Relaxed structures from a DFT study of a Si vacancy near the interface of SiO2 on Si0.75Ge0.25(001) strained to Si

They can include metastable forms and reference structures, such as a clean host or a free molecule. Learned potentials proposed many of the starting structures, and made any amorphous part.

A periodic cell (Ge20H6O69Si112, charge +1, net moment 1 μB), relaxed in HSE06:
207
Lattice="10.8886 0 0 0 10.8886 0 0.5327 0.1803 30.2467" pbc="T T T"
O 2.824 8.231 0.19
O 8.327 2.754 0.294
Si 4.422 4.165 0.638
Si 1.664 7.135 0.614
Si 1.288 1.323 0.712
Si 3.947 9.352 0.652
Si 7.253 1.602 0.781
Si 7.478 7.423 0.802
Si 9.169 9.155 0.776
Si 9.444 3.82 0.871
Si 2.835 5.462 1.866
Si 2.827 0.079 1.984
Si 8.337 5.571 2.013
Si 5.596 8.246 1.97
Si 0.115 8.251 2
Si 5.692 2.819 2.07
Si 8.305 10.897 2.12
Si 0.059 2.644 2.196
Si 4.218 1.456 3.337
Si 1.519 4.116 3.33
Si 4.218 6.824 3.285
Si 7.007 4.198 3.427
Si 9.715 6.86 3.41
Si 1.487 9.61 3.378
Si 6.868 9.597 3.428
Si 9.621 1.329 3.544
Si 2.897 2.822 4.733
Si 2.892 8.227 4.679
Si 8.312 8.246 4.74
Ge 5.523 0.078 4.8
Si 8.331 2.813 4.806
Ge 0.168 5.464 4.781
Ge 5.549 5.503 4.777
Ge 0.144 10.896 4.877
Ge 1.536 1.491 6.196
Ge 6.944 1.466 6.193
Si 4.205 4.138 6.191
Si 9.681 4.123 6.203
Ge 1.561 6.888 6.157
Ge 6.958 6.899 6.184
Si 9.633 9.537 6.212
Si 4.177 9.56 6.16
Si 2.865 0.048 7.541
Si 8.326 0.066 7.566
Si 5.57 2.815 7.576
Si 0.165 2.853 7.624
Si 2.9 5.521 7.586
Si 8.328 5.484 7.551
Si 11.02 8.21 7.553
Si 5.554 8.257 7.571
Si 4.19 1.446 8.883
Si 9.655 1.466 8.922
Si 6.97 4.141 8.924
Si 9.679 6.848 8.91
Si 1.509 9.566 8.889
Si 6.939 9.621 8.911
Si 1.53 4.234 9.002
Si 4.216 6.899 8.973
Si 8.293 8.179 10.235
Ge 5.546 0.096 10.283
Si 2.902 2.815 10.282
Si 8.351 2.834 10.326
Ge 5.613 5.503 10.33
Si 2.852 8.288 10.339
Ge 11.066 10.949 10.291
Ge 11.037 5.617 10.449
Si 9.494 9.687 11.495
Ge 1.575 1.436 11.711
Ge 6.915 1.493 11.69
Si 4.229 4.133 11.697
Si 4.209 9.617 11.701
Si 9.696 4.148 11.757
Ge 7.019 6.869 11.771
Ge 1.483 7.128 11.956
Si 5.533 8.236 13.028
Si 8.192 10.821 13.033
Si 2.974 0.12 13.106
Si 11.05 2.749 13.063
Si 2.884 5.465 13.104
Si 5.606 2.887 13.187
Si 8.47 5.555 13.176
Si 0.649 8.436 14.14
Si 9.627 1.274 14.215
Si 1.553 4.057 14.444
Si 4.237 6.871 14.4
Si 4.282 1.462 14.534
Si 7.064 4.218 14.525
Si 6.86 9.482 14.466
Si 9.771 6.84 14.717
Si 10.804 10.475 15.352
Si 2.578 8.025 15.604
Si 8.352 2.585 15.679
Si 3.038 2.907 15.911
Ge 5.727 5.709 15.88
Si 8.163 8.117 15.878
Ge 5.525 10.86 15.922
Ge 11.053 5.245 15.966
O 1.07 0.459 16.15
Si 10.116 3.332 16.991
Si 3.773 9.541 16.964
Si 9.363 9.65 17.048
Si 7.283 1.094 17.139
Si 4.194 4.512 17.112
Si 1.802 6.446 17.191
Si 0.833 1.63 17.277
O 2.313 2.293 17.281
Ge 6.831 7.128 17.572
O 8.41 10.879 17.59
O 3.032 5.506 17.716
H 2.935 10.47 17.758
O 5.053 3.885 18.335
O 10.036 8.914 18.343
O 6.848 1.959 18.442
H 9.748 3.614 18.397
O 1.119 7.153 18.481
Si 5.166 8.526 18.549
O 0.381 0.969 18.681
Si 6.362 3.35 19.108
O 7.582 4.429 19.114
O 9.571 6.394 19.139
Si 10.628 7.638 19.16
O 5.725 9.865 19.333
Si 8.008 5.983 19.392
O 4.6 7.531 19.722
Si 10.99 1.151 20.27
O 5.897 3.069 20.608
O 9.403 1.139 20.655
O 0.764 2.548 20.713
O 10.991 8.123 20.651
Si 5.613 10.385 20.874
O 4.66 0.782 21.038
O 7.771 6.278 20.975
O 0.755 10.729 20.97
O 3.304 2.991 21.2
Si 4.516 7.656 21.342
O 7.087 10.807 21.346
Si 4.741 2.338 21.466
O 1.59 4.933 21.603
Si 10.95 9.418 21.623
Si 1.796 3.31 21.697
O 4.948 9.173 21.726
Si 8.598 0.247 21.762
O 3.007 7.259 21.752
O 9.387 9.734 21.898
O 5.511 6.649 22.106
Si 6.998 6.105 22.4
Si 2.3 6.041 22.549
O 6.966 4.556 22.874
O 5.211 2.53 22.999
O 0.811 9.115 23.007
O 8.605 1.007 23.178
O 1.482 2.737 23.172
O 3.452 5.239 23.349
O 1.285 6.636 23.648
O 7.647 6.973 23.602
Si 6.188 3.51 23.843
H 1.882 3.141 23.944
Si 0.635 8.017 24.175
O 9.975 7.747 24.433
Si 8.079 1.233 24.682
O 7.191 2.582 24.696
O 5.315 4.365 24.9
Si 3.904 5.134 24.885
Si 8.548 7.235 24.924
O 7.207 10.824 25.15
O 4.057 6.598 25.538
O 1.307 8.546 25.528
O 9.358 1.481 25.644
O 2.733 4.243 25.565
O 8.713 5.843 25.749
O 7.945 8.39 25.895
O 5.437 8.863 25.957
H 2.752 10.571 25.999
Si 6.883 9.588 26.153
O 0.762 2.72 26.393
Si 4.539 7.686 26.636
Si 2.103 9.418 26.632
Si 10.148 2.254 26.818
Si 2.03 3.601 26.863
O 9.343 3.622 27.183
Si 8.966 5.205 27.213
O 3.236 8.419 27.261
O 3.114 2.661 27.602
O 5.297 4.183 27.668
O 6.918 10.226 27.653
O 5.393 6.86 27.75
O 1.076 9.964 27.764
O 1.621 4.804 27.85
O 10.179 6.035 27.928
O 10.312 1.184 28.033
O 5.364 1.484 28.009
O 7.606 5.392 28.062
Si 4.568 2.862 28.27
Si 6.024 5.483 28.326
Si 6.162 0.272 28.736
Si 0.573 5.566 28.804
Si 11.023 10.807 28.769
O 1.373 6.768 29.542
O 9.941 9.801 29.451
H 7.739 7.344 29.617
O 5.127 10.232 29.572
O 7.226 0.976 29.726
O 4.427 3.175 29.858
O 10.907 4.516 29.891
O 5.77 5.418 29.937
O 0.983 0.443 30.039
H 2.393 2.489 30.045

A periodic cell (Ge20H6O69Si112), relaxed in HSE06:
207
Lattice="10.8886 0 0 0 10.8886 0 0.5327 0.1803 30.2467" pbc="T T T"
O 2.832 8.231 0.187
O 8.333 2.753 0.292
Si 4.429 4.166 0.643
Si 1.673 7.136 0.619
Si 1.297 1.322 0.717
Si 3.954 9.352 0.657
Si 7.26 1.602 0.787
Si 7.486 7.424 0.807
Si 9.178 9.156 0.782
Si 9.447 3.82 0.876
Si 2.843 5.462 1.87
Si 2.834 0.077 1.989
Si 8.342 5.57 2.018
Si 5.603 8.246 1.974
Si 0.123 8.25 2.003
Si 5.697 2.818 2.074
Si 8.311 10.897 2.125
Si 0.065 2.643 2.197
Si 4.224 1.454 3.342
Si 1.525 4.115 3.334
Si 4.225 6.824 3.29
Si 7.012 4.197 3.433
Si 9.723 6.859 3.413
Si 1.494 9.608 3.385
Si 6.874 9.597 3.434
Si 9.629 1.33 3.549
Si 2.901 2.82 4.737
Si 2.897 8.224 4.686
Si 8.32 8.244 4.743
Ge 5.529 0.077 4.806
Si 8.336 2.811 4.811
Ge 0.174 5.463 4.785
Ge 5.554 5.502 4.784
Ge 0.151 10.896 4.884
Ge 1.542 1.49 6.204
Ge 6.951 1.463 6.2
Si 4.209 4.135 6.196
Si 9.687 4.122 6.208
Ge 1.568 6.884 6.166
Ge 6.968 6.899 6.187
Si 9.64 9.535 6.217
Si 4.181 9.559 6.166
Si 2.871 0.048 7.55
Si 8.33 0.06 7.573
Si 5.574 2.812 7.58
Si 0.168 2.853 7.631
Si 2.901 5.51 7.595
Si 8.335 5.484 7.557
Si 0.141 8.211 7.558
Si 5.563 8.256 7.571
Si 4.199 1.446 8.891
Si 9.659 1.462 8.929
Si 6.974 4.14 8.927
Si 9.688 6.848 8.915
Si 1.514 9.567 8.899
Si 6.938 9.621 8.921
Si 1.537 4.22 9.018
Si 4.225 6.896 8.967
Si 8.297 8.177 10.237
Ge 0.191 0.079 10.3
Ge 5.536 0.081 10.298
Si 2.892 2.786 10.304
Si 8.352 2.831 10.331
Ge 5.613 5.498 10.332
Si 2.884 8.295 10.333
Ge 11.049 5.62 10.457
Si 9.498 9.696 11.487
Ge 6.907 1.494 11.69
Si 4.229 4.121 11.695
Si 4.172 9.663 11.733
Ge 1.63 1.379 11.763
Si 9.7 4.147 11.76
Ge 7.019 6.865 11.771
Ge 1.508 7.149 11.944
Si 11.068 2.736 13.045
Si 5.528 8.254 13.004
Si 8.197 10.825 13.032
Si 2.89 5.469 13.097
Si 5.559 2.843 13.202
Si 8.469 5.553 13.183
Si 2.739 10.744 13.264
Si 0.777 8.598 14.102
Si 9.629 1.283 14.213
Si 1.552 4.061 14.432
Si 4.245 6.884 14.388
Si 4.177 1.372 14.467
Si 7.043 4.201 14.507
Si 6.859 9.482 14.46
Si 9.823 6.909 14.635
Si 10.796 10.498 15.379
Si 2.597 8.037 15.609
Si 8.348 2.592 15.673
Si 8.194 8.123 15.849
Si 3.042 2.885 15.881
Ge 11.045 5.282 15.92
Ge 5.726 5.709 15.862
Ge 5.513 10.878 15.891
O 1.065 0.487 16.165
Si 10.113 3.372 16.964
Si 3.793 9.548 16.962
Si 7.27 1.097 17.123
Si 4.186 4.505 17.081
Si 9.355 9.669 17.05
Si 1.8 6.448 17.164
Si 0.825 1.671 17.271
O 2.309 2.325 17.279
Ge 6.846 7.135 17.539
O 8.375 10.872 17.606
O 3.015 5.485 17.694
H 2.95 10.47 17.764
O 5.039 3.895 18.325
O 6.831 1.964 18.432
H 9.748 3.655 18.372
O 10.021 8.921 18.353
O 1.113 7.149 18.465
Si 5.188 8.527 18.535
O 0.371 1.012 18.682
Si 6.35 3.357 19.088
O 7.571 4.433 19.113
O 9.569 6.393 19.145
Si 10.626 7.637 19.143
O 5.749 9.859 19.34
Si 8 5.991 19.37
O 4.625 7.532 19.72
Si 10.978 1.166 20.265
O 5.886 3.076 20.594
O 10.999 8.12 20.64
O 9.392 1.149 20.658
O 0.747 2.554 20.743
Si 5.613 10.389 20.869
O 4.652 0.783 21.025
O 7.761 6.284 20.962
O 0.742 10.737 20.958
O 3.296 2.991 21.205
Si 4.525 7.662 21.334
Si 4.738 2.339 21.45
O 7.075 10.826 21.372
O 1.589 4.939 21.607
Si 10.943 9.419 21.599
Si 1.793 3.316 21.706
O 3.015 7.263 21.745
O 4.946 9.181 21.729
Si 8.596 0.248 21.758
O 9.377 9.728 21.876
O 5.512 6.66 22.121
Si 7.001 6.109 22.387
Si 2.305 6.05 22.542
O 6.966 4.561 22.87
O 5.214 2.527 22.986
O 0.799 9.126 22.992
O 8.627 0.994 23.185
O 1.492 2.755 23.19
O 3.452 5.245 23.348
O 1.293 6.651 23.643
O 7.663 6.97 23.594
Si 6.189 3.507 23.829
H 1.899 3.168 23.954
Si 0.64 8.032 24.163
O 9.984 7.754 24.444
Si 8.086 1.232 24.679
O 7.195 2.58 24.681
O 5.313 4.353 24.893
Si 3.91 5.136 24.88
Si 8.555 7.236 24.918
O 7.212 10.827 25.153
O 4.076 6.599 25.532
O 1.322 8.57 25.509
O 9.359 1.486 25.649
O 2.733 4.258 25.568
O 8.72 5.845 25.747
O 7.944 8.388 25.89
O 5.439 8.87 25.964
H 2.773 10.579 26.019
Si 6.888 9.59 26.155
O 0.77 2.722 26.395
Si 4.546 7.685 26.637
Si 2.111 9.423 26.632
Si 10.155 2.257 26.821
Si 2.039 3.604 26.865
O 9.352 3.627 27.183
Si 8.976 5.21 27.213
O 3.236 8.41 27.257
O 3.13 2.663 27.591
O 5.313 4.182 27.665
O 5.401 6.859 27.749
O 6.928 10.227 27.655
O 1.077 9.961 27.759
O 1.63 4.799 27.861
O 10.194 6.039 27.92
O 10.321 1.185 28.033
O 5.374 1.484 28.009
O 7.617 5.397 28.061
Si 4.58 2.864 28.269
Si 6.034 5.483 28.329
Si 6.17 0.271 28.741
Si 0.58 5.567 28.81
Si 11.031 10.807 28.772
O 1.382 6.769 29.542
O 9.948 9.803 29.452
H 7.747 7.35 29.621
O 5.133 10.231 29.57
O 7.234 0.977 29.727
O 4.434 3.179 29.853
O 10.903 4.52 29.889
O 5.779 5.417 29.936
O 0.999 0.444 30.032
H 2.402 2.487 30.047

A periodic cell (Ge20H6O69Si112), relaxed in HSE06:
207
Lattice="10.8886 0 0 0 10.8886 0 0.5327 0.1803 30.2467" pbc="T T T"
O 2.829 8.198 0.207
O 8.325 2.717 0.307
Si 1.302 1.285 0.739
Si 4.433 4.137 0.66
Si 1.674 7.103 0.65
Si 3.951 9.321 0.674
Si 7.253 1.567 0.809
Si 7.484 7.389 0.822
Si 9.176 9.123 0.804
Si 9.445 3.781 0.888
Si 2.842 5.426 1.894
Si 2.831 0.038 2.014
Si 8.336 5.53 2.029
Si 0.118 8.209 2.032
Si 5.599 8.21 1.986
Si 5.69 2.781 2.097
Si 8.301 10.86 2.147
Si 0.056 2.601 2.212
Si 4.221 6.791 3.31
Si 4.218 1.412 3.368
Si 1.516 4.07 3.35
Si 9.715 6.805 3.434
Si 1.487 9.573 3.409
Si 7.008 4.159 3.453
Si 6.864 9.553 3.453
Si 9.621 1.291 3.569
Si 2.884 8.182 4.706
Si 2.884 2.772 4.756
Si 8.325 2.766 4.834
Ge 0.155 5.396 4.812
Ge 5.549 5.467 4.8
Si 8.315 8.199 4.755
Ge 5.514 10.914 4.831
Ge 0.141 10.859 4.907
Ge 6.944 1.409 6.217
Ge 1.524 1.453 6.24
Si 4.193 4.095 6.199
Ge 1.539 6.841 6.171
Ge 6.969 6.857 6.205
Si 4.157 9.514 6.197
Si 9.632 9.487 6.231
Si 9.677 4.048 6.256
Si 5.557 2.768 7.571
Si 8.336 5.443 7.58
Si 2.863 5.459 7.587
Si 5.557 8.211 7.583
Si 11.013 8.163 7.577
Si 2.835 10.888 7.586
Si 8.322 10.89 7.588
Si 0.136 2.765 7.71
Si 4.175 1.417 8.888
Si 6.969 4.078 8.915
Si 4.2 6.834 8.937
Si 1.473 9.516 8.947
Si 6.939 9.563 8.935
Si 9.655 1.313 9.025
Si 1.501 4.2 9.046
Si 9.672 6.818 8.952
Ge 5.562 0.084 10.264
Si 2.853 2.748 10.297
Si 8.34 2.771 10.318
Ge 5.553 5.413 10.277
Si 8.277 8.142 10.271
Si 2.893 8.243 10.31
Ge 11.057 5.648 10.516
Ge 10.955 10.709 10.469
Ge 1.53 1.335 11.692
Ge 6.909 1.456 11.709
Si 4.189 4.086 11.687
Si 9.678 4.114 11.723
Ge 6.926 6.796 11.686
Si 4.222 9.615 11.654
Si 9.532 9.25 11.884
Ge 1.573 7.21 12.037
Si 11.043 2.72 13.024
Si 5.545 8.237 12.979
Si 8.178 10.79 13.008
Si 8.298 5.432 13.079
Si 2.933 5.486 13.093
Si 2.877 10.863 13.116
Si 5.512 2.799 13.168
Si 1.457 9.151 13.976
Si 9.616 1.253 14.185
Si 9.562 6.995 14.251
Si 1.545 4.085 14.361
Si 4.321 6.873 14.396
Si 6.805 9.538 14.442
Si 4.169 1.406 14.527
Si 6.968 4.124 14.493
Si 10.881 10.559 15.364
Si 8.375 2.616 15.625
Ge 11.037 5.52 15.629
Si 2.802 8.145 15.636
Si 8.174 8.167 15.742
Si 2.998 2.95 15.878
Ge 5.778 5.704 15.861
Ge 5.534 10.928 15.917
O 1.024 0.659 16.195
Si 10.109 3.612 16.798
Si 4.18 4.554 17.048
Si 1.79 6.549 17.033
Si 9.389 9.672 16.96
Si 7.322 1.143 17.098
Si 3.906 9.604 17.071
Si 0.765 1.87 17.264
O 2.276 2.463 17.311
Ge 6.912 7.148 17.507
O 8.422 10.889 17.524
O 2.968 5.54 17.573
H 2.978 10.494 17.816
H 9.725 3.974 18.18
O 5.01 3.926 18.305
O 9.993 8.912 18.282
O 6.842 1.995 18.404
O 1.09 7.167 18.365
Si 5.305 8.554 18.588
O 11.116 1.228 18.652
Si 6.328 3.38 19.062
O 7.552 4.454 19.105
Si 10.625 7.652 19.085
O 9.585 6.4 19.159
Si 8.013 6.001 19.366
O 5.897 9.857 19.415
O 4.743 7.534 19.753
Si 10.912 1.265 20.253
O 5.856 3.091 20.564
O 11.036 8.167 20.56
O 9.341 1.233 20.701
O 0.709 2.619 20.775
Si 5.635 10.419 20.916
O 0.693 10.798 20.857
O 4.636 0.793 20.99
O 7.759 6.287 20.958
O 3.272 2.999 21.207
Si 4.718 2.349 21.429
Si 4.576 7.679 21.362
Si 10.93 9.466 21.513
O 7.045 10.918 21.499
O 1.595 4.98 21.614
Si 1.781 3.356 21.725
O 3.057 7.273 21.726
Si 8.596 0.281 21.794
O 4.95 9.21 21.757
O 9.354 9.742 21.775
O 5.549 6.698 22.187
Si 7.035 6.112 22.402
Si 2.322 6.088 22.542
O 6.974 4.56 22.87
O 0.771 9.186 22.918
O 5.211 2.53 22.96
O 1.486 2.803 23.212
O 8.718 0.938 23.257
O 3.445 5.265 23.362
O 1.312 6.731 23.619
O 7.745 6.954 23.591
Si 6.189 3.496 23.815
H 1.905 3.209 23.973
Si 0.661 8.12 24.123
O 10.022 7.825 24.481
O 7.198 2.556 24.65
Si 8.092 1.212 24.713
O 5.309 4.331 24.884
Si 3.909 5.122 24.89
Si 8.604 7.249 24.931
O 7.197 10.817 25.176
O 1.391 8.704 25.423
O 2.73 4.237 25.571
O 4.079 6.575 25.559
O 9.33 1.479 25.718
O 8.786 5.859 25.758
O 7.941 8.378 25.897
O 5.434 8.848 25.987
H 2.841 10.643 26.135
Si 6.881 9.573 26.173
O 0.764 2.705 26.417
Si 2.132 9.462 26.641
Si 4.533 7.669 26.661
Si 10.151 2.254 26.867
Si 2.035 3.59 26.875
O 9.359 3.634 27.216
Si 8.987 5.218 27.231
O 3.213 8.396 27.257
O 3.13 2.653 27.602
O 5.316 4.164 27.675
O 1.049 9.947 27.747
O 6.921 10.203 27.675
O 5.372 6.845 27.787
O 1.622 4.79 27.863
O 5.37 1.462 28.022
O 7.606 5.41 28.041
O 10.191 6.04 27.968
O 10.324 1.186 28.082
Si 4.58 2.846 28.28
Si 6.029 5.47 28.343
Si 6.159 0.247 28.759
Si 0.581 5.542 28.836
Si 11.031 10.787 28.791
O 9.951 9.783 29.478
O 1.386 6.733 29.575
H 7.747 7.321 29.635
O 5.118 10.207 29.584
O 7.222 0.948 29.748
O 4.434 3.159 29.864
O 10.906 4.476 29.9
O 1.028 0.401 30.04
O 5.793 5.383 29.953
H 2.412 2.458 30.08

A periodic cell (Ge20H6O69Si112, charge -1, net moment 1 μB), relaxed in HSE06:
207
Lattice="10.8886 0 0 0 10.8886 0 0.5327 0.1803 30.2467" pbc="T T T"
O 2.825 8.235 0.186
O 8.325 2.755 0.292
Si 1.667 7.139 0.63
Si 1.294 1.329 0.725
Si 4.425 4.169 0.653
Si 3.948 9.355 0.665
Si 7.252 1.605 0.796
Si 7.479 7.43 0.814
Si 9.172 9.161 0.791
Si 9.439 3.823 0.883
Si 2.837 5.465 1.879
Si 2.827 0.081 1.996
Si 8.336 5.574 2.024
Si 0.117 8.254 2.011
Si 5.596 8.252 1.983
Si 8.303 0.013 2.134
Si 5.69 2.821 2.084
Si 0.055 2.646 2.204
Si 1.516 4.117 3.344
Si 4.218 6.83 3.301
Si 4.215 1.458 3.354
Si 7.005 4.202 3.442
Si 9.716 6.863 3.422
Si 1.484 9.614 3.393
Si 6.866 9.602 3.445
Si 9.62 1.335 3.56
Si 2.89 2.822 4.749
Si 2.886 8.23 4.694
Ge 5.521 0.082 4.819
Si 8.328 2.818 4.823
Ge 0.166 5.467 4.797
Ge 5.548 5.509 4.795
Si 8.314 8.249 4.754
Ge 0.143 10.901 4.896
Ge 1.53 1.497 6.222
Ge 6.946 1.467 6.213
Si 4.2 4.14 6.205
Si 9.68 4.128 6.222
Ge 1.558 6.892 6.178
Ge 6.961 6.907 6.201
Si 9.632 9.539 6.232
Si 4.165 9.564 6.176
Si 2.856 0.049 7.567
Si 8.321 0.065 7.586
Si 5.565 2.817 7.586
Si 2.892 5.516 7.604
Si 8.332 5.494 7.573
Si 0.134 8.216 7.576
Si 5.552 8.269 7.577
Si 0.151 2.857 7.651
Si 4.19 1.451 8.899
Si 6.97 4.141 8.935
Si 9.673 6.864 8.941
Si 1.498 9.577 8.927
Si 6.934 9.613 8.929
Si 9.666 1.449 8.953
Si 1.526 4.23 9.032
Si 4.221 6.901 8.973
Ge 5.536 0.092 10.297
Si 2.881 2.79 10.31
Si 8.341 2.826 10.331
Ge 5.606 5.501 10.336
Si 8.308 8.229 10.254
Si 2.88 8.297 10.34
Ge 11.024 10.932 10.334
Ge 11.049 5.641 10.476
Ge 1.615 1.36 11.744
Ge 6.907 1.489 11.709
Si 4.223 4.123 11.703
Si 9.622 9.533 11.651
Si 4.177 9.666 11.732
Si 9.699 4.142 11.754
Ge 7.027 6.877 11.752
Ge 1.528 7.155 11.98
Si 11.068 2.727 13.037
Si 5.536 8.253 13.002
Si 8.204 10.819 12.976
Si 2.897 5.473 13.096
Si 5.559 2.846 13.181
Si 8.465 5.552 13.17
Si 2.743 10.753 13.259
Si 0.781 8.576 14.069
Si 9.627 1.259 14.191
Si 1.557 4.055 14.421
Si 4.257 6.882 14.389
Si 6.878 9.499 14.438
Si 4.189 1.373 14.455
Si 7.048 4.192 14.493
Si 9.825 6.901 14.615
Si 10.809 10.479 15.347
Si 2.6 8.031 15.601
Si 8.357 2.579 15.65
Si 8.198 8.119 15.826
Si 3.046 2.877 15.867
Ge 11.051 5.279 15.908
Ge 5.736 5.697 15.852
Ge 5.521 10.873 15.877
O 1.069 0.463 16.16
Si 10.118 3.363 16.943
Si 3.803 9.54 16.952
Si 9.364 9.66 17.023
Si 7.281 1.091 17.106
Si 4.191 4.496 17.07
Si 0.827 1.66 17.248
Si 1.812 6.439 17.152
O 2.312 2.313 17.268
Ge 6.852 7.133 17.521
O 8.387 10.865 17.593
O 3.022 5.472 17.697
H 2.967 10.458 17.767
O 5.044 3.882 18.318
O 10.029 8.914 18.336
O 6.849 1.956 18.426
H 9.756 3.634 18.356
O 1.123 7.134 18.463
Si 5.198 8.523 18.52
O 0.378 1.015 18.674
Si 6.36 3.349 19.071
O 7.576 4.431 19.113
O 9.575 6.389 19.147
Si 10.633 7.632 19.123
O 5.764 9.85 19.341
Si 8.001 5.993 19.353
O 4.636 7.532 19.719
Si 10.98 1.168 20.25
O 5.896 3.069 20.583
O 11.003 8.12 20.625
O 9.395 1.153 20.655
O 0.748 2.553 20.744
Si 5.617 10.386 20.86
O 4.653 0.779 21.021
O 7.762 6.284 20.954
O 0.741 10.74 20.952
O 3.302 2.991 21.2
Si 4.533 7.664 21.326
Si 4.745 2.338 21.435
O 7.074 10.833 21.377
O 1.594 4.939 21.605
Si 10.942 9.417 21.58
Si 8.599 0.249 21.75
Si 1.798 3.315 21.698
O 3.022 7.265 21.744
O 4.95 9.183 21.73
O 9.376 9.726 21.864
O 5.515 6.665 22.126
Si 7.007 6.112 22.376
Si 2.309 6.053 22.536
O 6.97 4.565 22.868
O 5.217 2.529 22.975
O 0.793 9.127 22.98
O 8.634 0.987 23.184
O 1.501 2.76 23.188
O 3.451 5.246 23.348
O 1.294 6.654 23.636
O 7.673 6.97 23.587
Si 6.189 3.508 23.819
H 1.912 3.18 23.945
Si 0.642 8.037 24.153
O 9.989 7.757 24.452
Si 8.089 1.233 24.673
O 7.196 2.58 24.671
O 5.312 4.349 24.887
Si 3.911 5.136 24.879
Si 8.556 7.238 24.915
O 7.213 10.83 25.155
O 4.08 6.599 25.531
O 1.331 8.581 25.494
O 9.36 1.492 25.644
O 2.734 4.262 25.571
O 8.719 5.849 25.747
O 7.941 8.392 25.885
O 5.438 8.872 25.965
H 2.777 10.585 26.028
Si 6.887 9.594 26.157
O 0.769 2.727 26.396
Si 4.546 7.686 26.638
Si 2.11 9.426 26.63
Si 10.153 2.26 26.82
Si 2.037 3.609 26.868
O 9.348 3.629 27.179
Si 8.974 5.213 27.214
O 3.232 8.409 27.252
O 3.129 2.667 27.591
O 5.312 4.184 27.664
O 5.4 6.86 27.75
O 6.923 10.231 27.656
O 1.067 9.959 27.751
O 1.626 4.804 27.862
O 10.193 6.041 27.918
O 10.316 1.183 28.027
O 5.37 1.485 28.01
O 7.614 5.399 28.059
Si 4.579 2.866 28.274
Si 6.032 5.484 28.334
Si 6.165 0.273 28.748
Si 0.576 5.569 28.817
Si 11.03 10.809 28.774
O 1.377 6.769 29.547
O 9.949 9.81 29.458
H 7.739 7.36 29.626
O 5.127 10.231 29.57
O 7.229 0.982 29.729
O 4.433 3.185 29.854
O 10.891 4.517 29.885
O 5.776 5.417 29.937
O 1.011 0.456 30.016
H 2.399 2.501 30.062
